Relaxed structures from a DFT study of the ligand transfer Cl* + H(Me2amd) → Me2amd* + HCl (Me2amd = N,N'-dimethylacetamidinate), which hands Me2amd to a top Hf atom (originally bonded to 4 O and 3 Cl) on chlorinated monoclinic HfO2(-111), with 9.2 Cl per nm²

They can include metastable forms and reference structures, such as a clean host or a free molecule. Learned potentials proposed many of the starting structures, and made any amorphous part.

A slab (C4Cl24H10Hf36N2O60), relaxed in r2SCAN+rVV10 with the first 42 atoms held:
136
Lattice="11.8704 0 0 -4.9449 11.0328 0 0 0 30" pbc="T T F"
Cl 4.511 2.11 6
Cl -1.092 5.788 6.001
Cl 5.171 9.465 6
Cl -0.351 2.509 6.469
Cl 5.913 6.187 6.468
Cl 0.31 9.863 6.469
Cl 7.944 3.608 6.684
Cl 2.34 7.286 6.684
Cl -3.265 10.963 6.684
Cl 7.888 0.628 6.99
Cl 2.283 4.305 6.99
Cl -3.322 7.982 6.99
O 10.39 0.469 8.192
Hf 9.594 2.335 8.177
O 4.785 4.146 8.191
Hf 3.989 6.012 8.177
O -0.821 7.824 8.192
Hf -1.616 9.69 8.177
Hf 3.752 2.41 8.281
Hf -1.853 6.087 8.281
Hf 4.413 9.765 8.281
O 4.139 0.48 8.472
O -1.466 4.158 8.473
O 4.799 7.835 8.473
Hf 6.124 0.074 8.667
Hf 0.519 3.752 8.666
Hf 6.784 7.429 8.666
O 1.78 2.051 8.759
O 8.045 5.729 8.76
O 2.44 9.406 8.759
Hf 0.452 0.42 8.874
Hf 6.717 4.098 8.874
Hf 1.112 7.775 8.874
O 5.896 2.092 9.122
O 0.29 5.77 9.121
O 6.556 9.447 9.121
O -0.585 2.196 9.509
O 5.681 5.873 9.509
O 0.076 9.551 9.509
O 8.383 2.891 9.671
O 2.777 6.569 9.671
O -2.828 10.246 9.671
O 3.76 2.921 10.387
O -1.845 6.598 10.388
O 4.42 10.277 10.389
O 6.625 0.19 10.747
O 1.018 3.868 10.747
O 7.284 7.545 10.747
O 0.229 0.289 10.985
O 6.495 3.966 10.986
O 0.89 7.645 10.985
Hf 5.438 2.033 11.283
Hf -0.166 5.709 11.283
Hf 6.099 9.386 11.282
O 4.193 0.409 11.45
O 4.852 7.765 11.449
O -1.414 4.086 11.451
Hf -0.273 2.315 11.622
Hf 5.992 5.994 11.625
Hf 0.387 9.67 11.623
Hf 8.527 3.477 11.668
Hf 2.923 7.156 11.667
Hf -2.682 10.834 11.665
O 9.672 1.69 11.831
O 4.067 5.37 11.827
O -1.538 9.046 11.83
Hf 8.427 0.061 11.981
Hf 2.825 3.74 11.98
Hf -2.781 7.415 11.98
O 1.754 1.82 12.294
O 8.019 5.497 12.297
O 2.414 9.176 12.296
O 7.238 1.907 12.517
O 1.635 5.588 12.514
O -3.971 9.265 12.512
O 4.496 2.843 12.882
O -1.107 6.519 12.883
O 5.155 10.192 12.887
O -0.125 2.905 13.642
O 6.14 6.585 13.645
O 0.538 10.261 13.644
O -2.362 10.943 13.748
O 8.844 3.584 13.752
O 3.242 7.268 13.751
O 7.978 -0.001 14.147
O 2.369 3.679 14.143
O -3.232 7.357 14.142
Hf 1.549 1.68 14.41
Hf 7.807 5.357 14.416
Hf 2.208 9.031 14.413
O 0.209 0.064 14.498
O 6.473 3.733 14.506
O 0.866 7.414 14.505
Hf 7.731 2.022 14.572
Hf 2.128 5.701 14.57
Hf -3.476 9.379 14.561
O 9.716 1.619 14.816
O 4.114 5.299 14.798
O -1.493 8.979 14.815
Hf 4.5 3.37 14.991
Hf -1.107 7.046 14.989
Hf 5.163 10.72 14.981
O 3.465 1.628 15.112
Hf -1.356 3.444 15.135
O -2.146 5.308 15.113
O 4.116 8.986 15.14
Hf -0.692 10.799 15.138
Hf 4.911 7.12 15.15
Cl 6.65 8.825 16.238
Cl 5.986 1.468 16.27
Cl 0.374 5.141 16.259
Cl 0.314 2.167 16.605
Cl 6.569 5.843 16.606
Cl 0.978 9.521 16.611
Cl 8.587 3.265 16.81
Cl 2.967 6.912 16.793
Cl -2.622 10.617 16.813
Cl 9.406 0.007 17.3
Cl 3.767 3.665 17.279
Cl -1.818 7.34 17.291
H 7.283 7.111 19.023
H 7.586 8.857 19.066
H 5.33 9.297 19.146
N 5.584 8.326 19.232
H 3.174 8.981 19.152
C 6.985 8.05 19.487
H 2.453 7.446 19.646
C 4.615 7.506 19.775
C 3.253 8.153 19.857
H 3.879 4.556 20.081
N 4.953 6.336 20.158
H 7.191 7.962 20.558
C 3.98 5.437 20.723
H 2.979 5.858 20.881
H 3.09 8.548 20.863
H 4.343 5.077 21.69

A slab (C4Cl24H10Hf36N2O60), relaxed in r2SCAN+rVV10 with the first 42 atoms held:
136
Lattice="11.8704 0 0 -4.9449 11.0328 0 0 0 30" pbc="T T F"
Cl 4.511 2.11 6
Cl -1.092 5.788 6.001
Cl 5.171 9.465 6
Cl -0.351 2.509 6.469
Cl 5.913 6.187 6.468
Cl 0.31 9.863 6.469
Cl 7.944 3.608 6.684
Cl 2.34 7.286 6.684
Cl -3.265 10.963 6.684
Cl 7.888 0.628 6.99
Cl 2.283 4.305 6.99
Cl -3.322 7.982 6.99
O 10.39 0.469 8.192
Hf 9.594 2.335 8.177
O 4.785 4.146 8.191
Hf 3.989 6.012 8.177
O -0.821 7.824 8.192
Hf -1.616 9.69 8.177
Hf 3.752 2.41 8.281
Hf -1.853 6.087 8.281
Hf 4.413 9.765 8.281
O 4.139 0.48 8.472
O -1.466 4.158 8.473
O 4.799 7.835 8.473
Hf 6.124 0.074 8.667
Hf 0.519 3.752 8.666
Hf 6.784 7.429 8.666
O 1.78 2.051 8.759
O 8.045 5.729 8.76
O 2.44 9.406 8.759
Hf 0.452 0.42 8.874
Hf 6.717 4.098 8.874
Hf 1.112 7.775 8.874
O 5.896 2.092 9.122
O 0.29 5.77 9.121
O 6.556 9.447 9.121
O -0.585 2.196 9.509
O 5.681 5.873 9.509
O 0.076 9.551 9.509
O 8.383 2.891 9.671
O 2.777 6.569 9.671
O -2.828 10.246 9.671
O 3.761 2.92 10.389
O -1.846 6.6 10.388
O 4.419 10.276 10.389
O 6.624 0.191 10.748
O 1.019 3.866 10.747
O 7.284 7.545 10.748
O 0.23 0.29 10.985
O 6.495 3.966 10.986
O 0.889 7.645 10.985
Hf 5.44 2.031 11.283
Hf -0.167 5.71 11.283
Hf 6.098 9.389 11.284
O 4.853 7.765 11.45
O 4.192 0.409 11.452
O -1.414 4.087 11.45
Hf -0.273 2.315 11.622
Hf 5.992 5.993 11.621
Hf 0.388 9.671 11.625
Hf 8.528 3.476 11.667
Hf 2.922 7.157 11.665
Hf -2.682 10.832 11.668
O 9.672 1.692 11.828
O 4.067 5.368 11.828
O -1.538 9.046 11.831
Hf 8.43 0.06 11.985
Hf 2.823 3.739 11.979
Hf -2.782 7.417 11.981
O 1.755 1.819 12.296
O 8.019 5.497 12.296
O 2.414 9.176 12.298
O 7.238 1.908 12.519
O 1.633 5.585 12.51
O -3.971 9.265 12.517
O 4.498 2.841 12.887
O -1.112 6.517 12.883
O 5.159 10.202 12.882
O -0.122 2.906 13.642
O 6.142 6.582 13.642
O 0.535 10.26 13.645
O 3.241 7.261 13.743
O 8.843 3.587 13.751
O -2.363 10.943 13.753
O 7.973 0 14.149
O 2.372 3.678 14.143
O -3.235 7.357 14.147
Hf 1.548 1.678 14.412
Hf 7.812 5.355 14.411
Hf 2.207 9.03 14.419
O 0.209 0.06 14.51
O 6.472 3.736 14.507
O 0.861 7.414 14.494
Hf 7.732 2.02 14.574
Hf 2.126 5.702 14.564
Hf -3.479 9.38 14.572
O 9.716 1.624 14.804
O 4.112 5.297 14.811
O -1.496 8.978 14.816
Hf 4.5 3.368 14.984
Hf -1.106 7.047 14.989
Hf 5.162 10.726 14.998
O 3.46 1.631 15.128
Hf -1.355 3.444 15.135
O -2.145 5.307 15.119
Hf 4.911 7.121 15.134
O 4.131 8.984 15.103
Hf -0.692 10.798 15.143
Cl 5.982 1.476 16.271
Cl 0.38 5.137 16.255
Cl 6.649 8.818 16.267
Cl 0.311 2.166 16.607
Cl 6.573 5.842 16.609
Cl 0.977 9.531 16.608
Cl 8.592 3.256 16.813
Cl 2.943 6.956 16.759
Cl -2.622 10.61 16.815
Cl 3.776 3.677 17.3
Cl -1.797 7.336 17.298
Cl 4.442 11.015 17.284
H 4.796 8.065 18.779
H 0.665 6.165 19.184
H 3.944 5.574 19.36
H 0.305 8.37 19.377
H 1.869 4.908 19.547
H 5.852 6.861 19.586
C 4.916 7.414 19.657
N 3.826 6.477 19.79
C 1.474 5.876 19.858
C 2.537 6.94 19.884
N 2.334 8.198 20.011
C 0.972 8.645 20.207
H 0.964 9.732 20.29
H 4.947 8.072 20.525
H 1.032 5.761 20.851
H 0.522 8.242 21.124

A slab (C4Cl24H10Hf36N2O60), relaxed in r2SCAN+rVV10 with the first 42 atoms held:
136
Lattice="11.8704 0 0 -4.9449 11.0328 0 0 0 30" pbc="T T F"
Cl 4.511 2.11 6
Cl -1.092 5.788 6.001
Cl 5.171 9.465 6
Cl -0.351 2.509 6.469
Cl 5.913 6.187 6.468
Cl 0.31 9.863 6.469
Cl 7.944 3.608 6.684
Cl 2.34 7.286 6.684
Cl -3.265 10.963 6.684
Cl 7.888 0.628 6.99
Cl 2.283 4.305 6.99
Cl -3.322 7.982 6.99
O 10.39 0.469 8.192
Hf 9.594 2.335 8.177
O 4.785 4.146 8.191
Hf 3.989 6.012 8.177
O -0.821 7.824 8.192
Hf -1.616 9.69 8.177
Hf 3.752 2.41 8.281
Hf -1.853 6.087 8.281
Hf 4.413 9.765 8.281
O 4.139 0.48 8.472
O -1.466 4.158 8.473
O 4.799 7.835 8.473
Hf 6.124 0.074 8.667
Hf 0.519 3.752 8.666
Hf 6.784 7.429 8.666
O 1.78 2.051 8.759
O 8.045 5.729 8.76
O 2.44 9.406 8.759
Hf 0.452 0.42 8.874
Hf 6.717 4.098 8.874
Hf 1.112 7.775 8.874
O 5.896 2.092 9.122
O 0.29 5.77 9.121
O 6.556 9.447 9.121
O -0.585 2.196 9.509
O 5.681 5.873 9.509
O 0.076 9.551 9.509
O 8.383 2.891 9.671
O 2.777 6.569 9.671
O -2.828 10.246 9.671
O 3.759 2.921 10.389
O -1.845 6.599 10.388
O 4.419 10.276 10.388
O 6.624 0.19 10.748
O 1.019 3.867 10.747
O 7.284 7.546 10.747
O 0.23 0.29 10.985
O 6.494 3.966 10.986
O 0.889 7.644 10.986
Hf 5.438 2.032 11.284
Hf -0.166 5.709 11.284
Hf 6.098 9.388 11.283
O 4.192 0.409 11.451
O -1.414 4.087 11.452
O 4.852 7.764 11.452
Hf -0.273 2.315 11.623
Hf 5.991 5.993 11.624
Hf 0.388 9.67 11.623
Hf 8.527 3.476 11.666
Hf 2.922 7.154 11.668
Hf -2.682 10.833 11.666
O 9.672 1.691 11.827
O 4.066 5.368 11.828
O -1.538 9.046 11.829
Hf 8.429 0.061 11.982
Hf 2.824 3.74 11.982
Hf -2.782 7.417 11.979
O 1.755 1.82 12.296
O 8.019 5.497 12.293
O 2.415 9.174 12.297
O 7.238 1.907 12.517
O 1.633 5.585 12.516
O -3.972 9.265 12.515
O 4.497 2.844 12.884
O -1.109 6.52 12.884
O 5.157 10.199 12.882
O -0.121 2.906 13.643
O 6.138 6.578 13.646
O 0.536 10.258 13.643
O -2.364 10.941 13.75
O 8.843 3.585 13.75
O 3.239 7.261 13.751
O 7.974 -0.001 14.146
O 2.371 3.678 14.146
O -3.235 7.356 14.141
Hf 1.549 1.677 14.412
Hf 7.811 5.354 14.407
Hf 2.207 9.03 14.415
O 0.209 0.061 14.506
O 6.474 3.732 14.507
O 0.864 7.412 14.504
Hf 7.732 2.02 14.572
Hf 2.126 5.7 14.573
Hf -3.48 9.378 14.568
O 9.718 1.622 14.802
O 4.111 5.299 14.815
O -1.496 8.977 14.814
Hf 4.5 3.369 14.99
Hf -1.109 7.046 14.988
Hf 5.161 10.723 14.989
O 3.465 1.628 15.115
Hf -1.355 3.442 15.135
O -2.144 5.305 15.114
Hf 4.91 7.121 15.148
O 4.125 8.983 15.11
Hf -0.692 10.798 15.137
Cl 5.985 1.468 16.269
Cl 0.373 5.148 16.268
Cl 6.645 8.819 16.254
Cl 0.311 2.168 16.608
Cl 6.588 5.836 16.601
Cl 0.969 9.521 16.608
Cl 8.597 3.253 16.816
Cl 2.968 6.942 16.797
Cl -2.621 10.62 16.81
Cl 3.78 3.664 17.29
Cl -1.855 7.34 17.287
Cl 4.434 11.018 17.276
H 6.888 10.517 18.959
H 7.822 9.017 19.061
H 6.697 7.186 19.243
H 4.836 5.757 19.271
N 5.788 7.604 19.366
H 3.775 7.142 19.615
C 7.095 9.643 19.58
C 4.748 6.698 19.816
C 5.82 8.892 19.876
H 9.091 0.268 20.255
N 4.798 9.333 20.499
H -4.318 10.001 20.504
H 4.802 6.509 20.893
C 4.768 10.708 20.935
H 10.69 0.167 21.002
H 4.297 10.76 21.919

A slab (C4Cl23H9Hf36N2O60), relaxed in r2SCAN+rVV10 with the first 42 atoms held:
134
Lattice="11.8704 0 0 -4.9449 11.0328 0 0 0 30" pbc="T T F"
Cl 4.511 2.11 6
Cl -1.092 5.788 6.001
Cl 5.171 9.465 6
Cl -0.351 2.509 6.469
Cl 5.913 6.187 6.468
Cl 0.31 9.863 6.469
Cl 7.944 3.608 6.684
Cl 2.34 7.286 6.684
Cl -3.265 10.963 6.684
Cl 7.888 0.628 6.99
Cl 2.283 4.305 6.99
Cl -3.322 7.982 6.99
O 10.39 0.469 8.192
Hf 9.594 2.335 8.177
O 4.785 4.146 8.191
Hf 3.989 6.012 8.177
O -0.821 7.824 8.192
Hf -1.616 9.69 8.177
Hf 3.752 2.41 8.281
Hf -1.853 6.087 8.281
Hf 4.413 9.765 8.281
O 4.139 0.48 8.472
O -1.466 4.158 8.473
O 4.799 7.835 8.473
Hf 6.124 0.074 8.667
Hf 0.519 3.752 8.666
Hf 6.784 7.429 8.666
O 1.78 2.051 8.759
O 8.045 5.729 8.76
O 2.44 9.406 8.759
Hf 0.452 0.42 8.874
Hf 6.717 4.098 8.874
Hf 1.112 7.775 8.874
O 5.896 2.092 9.122
O 0.29 5.77 9.121
O 6.556 9.447 9.121
O -0.585 2.196 9.509
O 5.681 5.873 9.509
O 0.076 9.551 9.509
O 8.383 2.891 9.671
O 2.777 6.569 9.671
O -2.828 10.246 9.671
O 3.772 2.913 10.376
O -1.838 6.63 10.368
O 4.422 10.274 10.408
O 6.638 0.193 10.741
O 1.013 3.863 10.725
O 7.281 7.564 10.761
O 0.229 0.292 10.985
O 6.497 3.944 11.005
O 0.894 7.667 10.987
Hf 5.478 2.021 11.246
Hf -0.175 5.723 11.272
Hf 6.102 9.374 11.289
O 4.203 0.426 11.444
O -1.407 4.079 11.452
O 4.856 7.764 11.455
Hf -0.281 2.307 11.617
Hf 0.392 9.679 11.648
Hf 8.535 3.463 11.672
Hf 5.988 6 11.696
Hf 2.923 7.179 11.685
Hf -2.672 10.855 11.652
O 9.678 1.67 11.835
Hf 2.78 3.769 11.908
O 4.043 5.361 11.858
O -1.535 9.073 11.856
Hf 8.431 0.034 12.005
Hf -2.784 7.427 11.957
O 8.098 5.485 12.229
O 1.758 1.838 12.284
O 2.41 9.197 12.33
O 1.595 5.593 12.475
O -3.958 9.308 12.508
O 7.237 1.856 12.56
O 4.515 2.858 12.85
O -1.113 6.537 12.859
O 5.137 10.144 12.926
O -0.101 2.897 13.645
O 6.131 6.359 13.647
O 3.174 7.252 13.728
O 0.53 10.324 13.658
O 8.835 3.536 13.758
O -2.344 11.026 13.768
O 2.442 3.763 14.053
O -3.228 7.395 14.117
O 3.054 10.961 14.23
Hf 7.765 5.376 14.342
Hf 1.522 1.709 14.408
O 0.206 0.071 14.522
O 6.498 3.714 14.515
Hf 2.144 5.775 14.526
O 0.804 7.461 14.491
Hf 2.254 8.981 14.475
Hf -3.463 9.415 14.539
Hf 7.759 1.977 14.611
O 9.738 1.554 14.802
Hf 4.508 3.43 14.757
O -1.497 9.032 14.853
Hf -1.142 7.064 14.955
Hf 5.136 10.609 15.007
Hf -1.384 3.434 15.113
O -2.148 5.305 15.08
Hf -0.698 10.875 15.137
O 3.422 1.782 15.24
O 4.034 5.304 15.329
O 4.12 8.812 15.367
Cl 0.365 5.049 16.144
Cl 5.881 1.695 16.33
Hf 4.801 7.023 16.332
Cl 6.747 8.86 16.287
Cl 0.316 2.14 16.621
Cl 0.969 9.737 16.612
Cl 7.027 5.839 16.69
Cl 8.687 3.168 16.862
Cl 2.384 7.112 16.875
Cl -2.571 10.66 16.86
Cl 9.341 0.011 17.307
Cl -1.616 7.337 17.325
H 3.072 4.053 17.454
N 4.42 5.53 18.014
H 4.547 3.438 18.228
C 3.811 4.251 18.24
N 5.129 7.555 18.405
H 5.796 9.507 18.722
C 4.782 6.372 18.945
H 3.267 4.195 19.186
C 5.784 8.551 19.233
H 6.817 8.261 19.461
H 5.246 8.694 20.174
C 4.832 6.1 20.41
H 4.576 5.068 20.635
H 5.837 6.3 20.788
H 4.149 6.763 20.945

A slab (C4Cl24H10Hf36N2O60), relaxed in r2SCAN+rVV10 with the first 42 atoms held:
136
Lattice="11.8704 0 0 -4.9449 11.0328 0 0 0 30" pbc="T T F"
Cl 4.511 2.11 6
Cl -1.092 5.788 6.001
Cl 5.171 9.465 6
Cl -0.351 2.509 6.469
Cl 5.913 6.187 6.468
Cl 0.31 9.863 6.469
Cl 7.944 3.608 6.684
Cl 2.34 7.286 6.684
Cl -3.265 10.963 6.684
Cl 7.888 0.628 6.99
Cl 2.283 4.305 6.99
Cl -3.322 7.982 6.99
O 10.39 0.469 8.192
Hf 9.594 2.335 8.177
O 4.785 4.146 8.191
Hf 3.989 6.012 8.177
O -0.821 7.824 8.192
Hf -1.616 9.69 8.177
Hf 3.752 2.41 8.281
Hf -1.853 6.087 8.281
Hf 4.413 9.765 8.281
O 4.139 0.48 8.472
O -1.466 4.158 8.473
O 4.799 7.835 8.473
Hf 6.124 0.074 8.667
Hf 0.519 3.752 8.666
Hf 6.784 7.429 8.666
O 1.78 2.051 8.759
O 8.045 5.729 8.76
O 2.44 9.406 8.759
Hf 0.452 0.42 8.874
Hf 6.717 4.098 8.874
Hf 1.112 7.775 8.874
O 5.896 2.092 9.122
O 0.29 5.77 9.121
O 6.556 9.447 9.121
O -0.585 2.196 9.509
O 5.681 5.873 9.509
O 0.076 9.551 9.509
O 8.383 2.891 9.671
O 2.777 6.569 9.671
O -2.828 10.246 9.671
O 3.76 2.921 10.388
O -1.845 6.599 10.387
O 4.42 10.277 10.39
O 6.625 0.19 10.748
O 1.018 3.867 10.747
O 7.284 7.545 10.747
O 0.229 0.29 10.985
O 6.495 3.966 10.986
O 0.89 7.645 10.985
Hf 5.439 2.033 11.284
Hf -0.165 5.709 11.281
Hf 6.099 9.388 11.283
O 4.193 0.409 11.449
O 4.853 7.765 11.449
O -1.415 4.087 11.451
Hf -0.274 2.315 11.623
Hf 5.992 5.994 11.625
Hf 0.388 9.67 11.624
Hf 8.527 3.477 11.669
Hf 2.923 7.157 11.667
Hf -2.681 10.834 11.665
O 9.671 1.691 11.832
O 4.068 5.37 11.828
O -1.538 9.047 11.831
Hf 8.428 0.061 11.983
Hf 2.825 3.74 11.98
Hf -2.782 7.415 11.978
O 1.754 1.821 12.294
O 8.018 5.497 12.298
O 2.416 9.176 12.296
O 7.238 1.907 12.519
O 1.634 5.588 12.51
O -3.971 9.266 12.512
O 4.497 2.844 12.883
O -1.11 6.516 12.88
O 5.157 10.196 12.887
O -0.127 2.903 13.644
O 6.139 6.585 13.645
O 0.539 10.263 13.643
O 3.244 7.267 13.748
O -2.362 10.945 13.748
O 8.843 3.584 13.754
O 2.37 3.68 14.141
O -3.232 7.359 14.141
O 7.978 -0.001 14.15
Hf 1.547 1.682 14.411
Hf 7.805 5.358 14.418
Hf 2.211 9.029 14.414
O 0.209 0.063 14.502
O 6.472 3.734 14.509
O 0.863 7.417 14.494
Hf 7.73 2.022 14.573
Hf 2.127 5.703 14.565
Hf -3.476 9.381 14.561
O 9.713 1.619 14.825
O 4.112 5.301 14.808
O -1.493 8.98 14.812
Hf 4.499 3.372 14.993
Hf -1.106 7.047 14.98
Hf 5.164 10.721 14.989
O 3.463 1.631 15.115
Hf -1.358 3.445 15.139
O -2.148 5.309 15.118
O 4.124 8.984 15.129
Hf -0.692 10.802 15.134
Hf 4.915 7.119 15.153
Cl 6.655 8.819 16.243
Cl 5.984 1.471 16.271
Cl 0.374 5.139 16.251
Cl 0.314 2.167 16.607
Cl 6.582 5.849 16.611
Cl 0.973 9.528 16.607
Cl 8.59 3.261 16.818
Cl 2.94 6.937 16.772
Cl -2.619 10.619 16.809
Cl 3.772 3.672 17.286
Cl -1.791 7.342 17.289
Cl 4.479 11.012 17.312
H -3.616 8.733 18.894
H 6.827 9.764 19.077
H 4.313 5.99 19.267
N 5.176 7.903 19.33
H 4.878 8.865 19.329
H 8.658 5.548 19.494
C 7.376 8.927 19.509
H 3.203 7.328 19.624
C 6.51 7.697 19.627
C 4.202 6.934 19.801
N 6.878 6.522 19.963
C 8.265 6.246 20.242
H -2.941 7.118 20.258
H 7.73 9.229 20.497
H 4.334 6.724 20.866
H 8.343 5.743 21.209

A slab (C4Cl24H10Hf36N2O60), relaxed in r2SCAN+rVV10 with the first 42 atoms held:
136
Lattice="11.8704 0 0 -4.9449 11.0328 0 0 0 30" pbc="T T F"
Cl 4.511 2.11 6
Cl -1.092 5.788 6.001
Cl 5.171 9.465 6
Cl -0.351 2.509 6.469
Cl 5.913 6.187 6.468
Cl 0.31 9.863 6.469
Cl 7.944 3.608 6.684
Cl 2.34 7.286 6.684
Cl -3.265 10.963 6.684
Cl 7.888 0.628 6.99
Cl 2.283 4.305 6.99
Cl -3.322 7.982 6.99
O 10.39 0.469 8.192
Hf 9.594 2.335 8.177
O 4.785 4.146 8.191
Hf 3.989 6.012 8.177
O -0.821 7.824 8.192
Hf -1.616 9.69 8.177
Hf 3.752 2.41 8.281
Hf -1.853 6.087 8.281
Hf 4.413 9.765 8.281
O 4.139 0.48 8.472
O -1.466 4.158 8.473
O 4.799 7.835 8.473
Hf 6.124 0.074 8.667
Hf 0.519 3.752 8.666
Hf 6.784 7.429 8.666
O 1.78 2.051 8.759
O 8.045 5.729 8.76
O 2.44 9.406 8.759
Hf 0.452 0.42 8.874
Hf 6.717 4.098 8.874
Hf 1.112 7.775 8.874
O 5.896 2.092 9.122
O 0.29 5.77 9.121
O 6.556 9.447 9.121
O -0.585 2.196 9.509
O 5.681 5.873 9.509
O 0.076 9.551 9.509
O 8.383 2.891 9.671
O 2.777 6.569 9.671
O -2.828 10.246 9.671
O 3.761 2.92 10.389
O -1.846 6.6 10.388
O 4.419 10.277 10.389
O 6.624 0.191 10.748
O 1.019 3.866 10.746
O 7.285 7.546 10.748
O 0.23 0.29 10.985
O 6.495 3.966 10.986
O 0.889 7.645 10.985
Hf 5.44 2.031 11.284
Hf -0.167 5.71 11.282
Hf 6.098 9.389 11.284
O 4.853 7.765 11.449
O 4.192 0.409 11.452
O -1.414 4.087 11.45
Hf -0.273 2.315 11.622
Hf 5.992 5.993 11.621
Hf 0.388 9.671 11.625
Hf 8.528 3.476 11.667
Hf 2.922 7.158 11.665
Hf -2.682 10.832 11.668
O 9.672 1.692 11.828
O 4.067 5.368 11.828
O -1.538 9.046 11.831
Hf 8.43 0.061 11.985
Hf 2.824 3.739 11.979
Hf -2.782 7.417 11.981
O 1.755 1.819 12.296
O 8.019 5.497 12.296
O 2.414 9.177 12.298
O 7.238 1.908 12.519
O 1.633 5.585 12.509
O -3.971 9.265 12.518
O 4.497 2.841 12.887
O -1.112 6.517 12.883
O 5.159 10.202 12.883
O -0.122 2.906 13.642
O 6.143 6.582 13.641
O 0.536 10.261 13.645
O 3.242 7.262 13.742
O 8.843 3.586 13.752
O -2.363 10.944 13.753
O 7.974 0 14.15
O 2.372 3.678 14.144
O -3.234 7.357 14.147
Hf 1.548 1.679 14.412
Hf 7.812 5.355 14.411
Hf 2.207 9.03 14.419
O 0.21 0.06 14.511
O 6.472 3.736 14.509
O 0.862 7.414 14.493
Hf 7.731 2.021 14.575
Hf 2.126 5.702 14.563
Hf -3.478 9.38 14.572
O 9.716 1.624 14.804
O 4.113 5.298 14.809
O -1.495 8.978 14.816
Hf 4.499 3.369 14.987
Hf -1.106 7.047 14.986
Hf 5.162 10.727 14.998
O 3.46 1.631 15.129
Hf -1.355 3.444 15.134
O -2.145 5.308 15.118
Hf 4.912 7.121 15.133
O 4.132 8.984 15.103
Hf -0.691 10.798 15.143
Cl 5.981 1.478 16.274
Cl 0.379 5.139 16.255
Cl 6.649 8.819 16.267
Cl 0.311 2.166 16.607
Cl 6.572 5.843 16.61
Cl 0.979 9.531 16.607
Cl 8.593 3.257 16.813
Cl 2.944 6.955 16.756
Cl -2.616 10.608 16.819
Cl 3.771 3.684 17.3
Cl -1.801 7.334 17.297
Cl 4.441 11.016 17.283
H 4.729 8.109 18.775
H 0.532 6.363 19.113
H 3.759 5.677 19.424
H 0.175 8.489 19.383
H 1.665 5.092 19.621
H 5.711 6.894 19.653
C 4.798 7.487 19.678
C 1.293 6.092 19.848
N 3.667 6.6 19.816
C 2.395 7.116 19.863
N 2.241 8.385 19.94
H 0.919 9.984 19.966
C 0.899 8.901 20.099
H 4.834 8.174 20.523
H 0.796 6.06 20.82
H 0.504 8.707 21.105
